{"formula": "Ba2Mg4PbSb3", "sg": "P-4m2", "xc": "PW91", "remark": "doubtful: it includes the strain energy of another functional's geometry", "mixing enthalpy with respect to P4/nmm BaMg2Pb2 and P4/nmm BaMg2Sb2 [meV/atom]": 8.091}